low-density amorphous InGaZnO₄ (4.75 g/cm³), O atom (of those within 4 Å) whose 1s level changes most at an O vacancy (charge 0) | LAK on r2SCAN geometries (remark: such values missed their lab check; a learned potential made the glass; some sites aren't minima in HSE06; some sites include a lasting rearrangement of the glass) | site-averaged magnitude of C_Q for ¹⁷O (32 sites): 4.25 MHz | ¹⁷O C_Q magnitude (min of 32 sites): 2.46 MHz | max abs(C_Q) of ¹⁷O over 32 sites: 5.74 MHz | 1σ spread in the magnitude of C_Q(¹⁷O) across 32 sites: 0.89 MHz
H-covered Si(110) with one adatom bound to each topmost Si, etch step (*Si)(*SiH)2SiBr + H2O(g) → (*Si)(*SiH)SiBr(OH) + *SiH2 (H2O breaking the Si-Si chain bond), simulation box with 1.25 nm² in-plane area | HSE06-D3(BJ)//r2SCAN+rVV10 with a ωB97M-V cluster correction (remark: not checked against measurements) | pre-reaction adsorption energy (negative = favorable): -0.18 eV | E(product) − E(separated reactants): 0.59 eV
hydroxylated (001) surface of monoclinic HfO₂ with 7.6 bridging OH groups per nm², band of the Hf-O stretch of OH bonded to two Hf (mixed with the antisymmetric Hf-O stretch of O bonded to three Hf; bend of OH bonded to two Hf; one mode per cell) at the reacting site before the step O-H* + (O)2HfCl2* → (O)3HfCl* + HCl (earlier: HfCl4 binds at O-H and loses Cl as HCl, then the grafted group loses Cl as HCl to another O-H; one surface proton had also moved), computational cell 1.1 nm² in area | DFT (PBEsol) (remark: such values missed their lab check in r2SCAN+rVV10; less sure, as it couples to atoms that were held) | harmonic frequency: 413 cm^-1
rutile GeO2 (P42/mnm) with Nb on 4.17% of the Ge sites (1.5×10²¹ cm⁻³), periodic array of neutral dopants, at the undoped r2SCAN lattice, no spin-orbit coupling | TASK on r2SCAN geometries (remark: not checked against measurements) | ΔE_VBM (doped minus undoped, host cores aligned): -0.025 eV | valence-band-edge spectral weight after doping: 99 % | Nb-projected weight of the valence-band edge: 0.1 % | spin splitting at the top of the valence band (E_minority − E_majority): -0.005 eV | doping-induced conduction band edge shift (aligned at the host cores): 0.202 eV | unfolded spectral weight of the conduction band minimum: 93 %